Calculated properties

When UCd2O5 in C2/c, #15 is calculated with DD-r²SCANH with spin-orbit coupling, the smallest vertical gap relative to the band gap Eg, both from DD-r2SCANH is 0.00 eV.

We ran DD-r²SCANH on TiMgLi2O4 in I-4m2, #119 and found that its smallest vertical gap relative to the band gap Eg, both from DD-r2SCANH is 0.04 eV.

When bismuth metasilicate in Cmc21, #36 is calculated with DD-r²SCANH with spin-orbit coupling, the smallest vertical gap relative to the band gap Eg, both from DD-r2SCANH is 0.05 eV.

When TiMgHo2O6 in P21/c, #14 is calculated with DD-r²SCANH (remark: 4f levels left out), the smallest vertical gap relative to the band gap Eg, both from DD-r2SCANH is 0.15 eV.

When Ca2Sr2P2O in I4/mmm, #139 is calculated with DD-r²SCANH with spin-orbit coupling, the smallest vertical gap relative to the band gap Eg, both from DD-r2SCANH is 0.00 eV.

We ran DD-r²SCANH with spin-orbit coupling on CuBaSiTe3 in Pc, #7 and found that its smallest vertical gap relative to the band gap Eg, both from DD-r2SCANH is 0.10 eV.

When hexagonal lanthanum oxysulfide in P-3m1, #164 is calculated with DD-r²SCANH with spin-orbit coupling, the smallest vertical gap relative to the band gap Eg, both from DD-r2SCANH is 0.33 eV.

When ordered MgSn0.5Ge0.5P2 in I-4, #82 is calculated with DD-r²SCANH with spin-orbit coupling, the smallest vertical gap relative to the band gap Eg, both from DD-r2SCANH is 0.00 eV.

We ran DD-r²SCANH with spin-orbit coupling on 1T-tin disulfide and found that its smallest vertical gap relative to the band gap Eg, both from DD-r2SCANH is 0.69 eV.

We ran DD-r²SCANH with spin-orbit coupling on U2KP3O14 in Pbcn, #60 and found that its smallest vertical gap relative to the band gap Eg, both from DD-r2SCANH is 0.00 eV.

When magnesium germanium phosphide in I-42d, #122 is calculated with DD-r²SCANH with spin-orbit coupling, the smallest vertical gap relative to the band gap Eg, both from DD-r2SCANH is 0.00 eV.

We ran DD-r²SCANH with spin-orbit coupling on 1T-HfS2 in P-3m1 and found that its smallest vertical gap relative to the band gap Eg, both from DD-r2SCANH is 1.01 eV.